Simulation summary

With r2SCAN+rVV10, we obtain for C4H10HgS2 (space group C2/c) a nearest-neighbour C–H distance of 1.09 angstrom, a nearest-neighbour C–S distance of 1.83 angstrom and a nearest-neighbour Hg–S distance of 2.37 angstrom. With DFT (r2SCAN), we obtain for Ga1 S4 Sr1 Y1 (space group P2_1/m) a calculated band gap of 2.06 eV. Calculations on Li2 Tl1 Y1 (space group Fm-3m) with DFT (r2SCAN) yield a DOS(E_F) (with SOC) of 0.21 per eV per atom. Calculations on C13H17NO (space group P2_1) with hybrid DFT (HSE06) yield a calculated E_g^dir of 4.95 eV and a calculated band gap in the presence of spin-orbit coupling of 4.85 eV.